DFT results

Crystal, Space group, Method, Lowest optical phonon at the zone centre (negative if imaginary) [cm⁻¹]
Mo6Ti, "Fmmm, #69", SevenNet-l3i5 (machine-learned potential), 33.74
Ga2InAs3, "I-4m2, #119", PBEsol, 53.72